First-principles data

Formula  Case  Functional  Remark  Zn 1s XPS binding energy shift (initial-state approximation) referenced to the mean of all Zn sites in the defect-free film [eV]  Initial-state chemical shift of the Zn 1s XPS binding energy from the same atom's defect-free value [eV]
amorphous InGaZnO4 of low density (5.24 g/cm³)  Zn atom (bonded to 4 O; 3.06 Å from the defect) at an O vacancy holding one H (charge -1; as H on metal; the missing O was bonded to 2 In and 2 Zn; nearest metals In at 1.7 Å, Zn at 1.8 Å, In at 2.1 Å, Zn at 2.3 Å and Ga at 3.4 Å)  DFT-r2SCAN  not checked against measurements; a learned potential made the glass; it may ionize in a larger cell; metals trap two of the electrons, and in HSE06 such forms are almost never as stable as charge +1; without the cell's charged background, about 0.2 eV higher per unit of positive charge; with the core hole its sign may differ  -0.16  -0.03
amorphous indium-zinc oxide (1:5 In:Zn)  Zn atom (bonded to 4 O; 3.56 Å from the defect) at an O vacancy (charge +2; the missing O was bonded to 4 Zn; nearest metals Zn at 1.9 Å, Zn at 2.3 Å, Zn at 2.3 Å, Zn at 2.6 Å and Zn at 3.1 Å)  DFT-r2SCAN  not checked against measurements; a learned potential made the glass; without the cell's charged background, about 0.2 eV higher per unit of positive charge; with the core hole its sign may differ  -0.29  -0.14